First-principles data

the study of adsorption in HSE06 (starting from r2SCAN+rVV10's structures) predicts that rhombohedral Mg2TeSe(11-20) (space group No. 160) has a CO adsorption energy (HSE06) of -0.38 eV. the study of adsorption in HSE06 (starting from r2SCAN+rVV10's structures) gives tetragonal Tl2CdSnTe4(110) (space group No. 121) a CO adsorption energy (HSE06) of -0.02 eV. the study of adsorption in HSE06 (starting from r2SCAN+rVV10's structures) predicts that the (001) surface of La2ZrSe5 (space group Pnma) has a CO adsorption energy (HSE06) of -0.45 eV. the study of adsorption in HSE06 (starting from r2SCAN's structures) gives the (010) surface of Ag2CdSiSeS3 (space group Cm) a CO adsorption energy (HSE06) of -0.27 eV.